Calculations on SrAl2Te4 (P4/nbm) with DFT-r2SCAN yield an electron band mass of 0.29 m0.
Calculations on CsSnCO3F (P-6m2) with mBJ (remark: doubtful) yield an electron band mass of 0.73 m0.
Calculations on In3P2As (Imm2) with TM yield an electron band mass of 0.04 m0.
Calculations on SrMg2H6 (P4/mmm) with DFT-PBEsol (remark: doubtful) yield an electron band mass of 0.46 m0.
With DFT-r2SCAN, we obtain for K2AuAs (Cmcm) an electron band mass of 0.32 m0.
Calculations on Cu2InGaO4 (C2/m) with EV93 yield an electron band mass of 0.47 m0.
Calculations on Sr2SeH2 (P-3m1) with WC yield an electron band mass of 0.55 m0.
Calculations on LiInSeS (I212121) with rev-vdW-DF2 yield an electron band mass of 0.24 m0.
With DFT-HSE06, we obtain for BeAg2TiSe4 (I-4) an electron band mass of 1.01 m0.
Calculations on BaInP (P3m1) with DFT-PBEsol (remark: doubtful: two programs disagree under PBEsol) yield an electron band mass of 1.15 m0.
With DFT-r2SCAN, we obtain for B3GaN4 (P3m1) (remark: doubtful) an electron band mass of 1.27 m0.
With DFT-r2SCAN, we obtain for YSc5WO12 (P1) (remark: doubtful) an electron band mass of 4.33 m0.